First-principles data

1. isolated neutral N–K atom pair, lowest state found, impact parameter b = 0, vs. Ecm: scalar-relativistic PBE0 (remark: not checked against measurements) distance of closest approach at 1 eV 1.735 Å, distance of closest approach at 3 eV 1.497 Å, distance of closest approach at 10 eV 1.176 Å, distance of closest approach at 30 eV 0.956 Å, distance of closest approach at 100 eV 0.741 Å, distance of closest approach at 300 eV 0.541 Å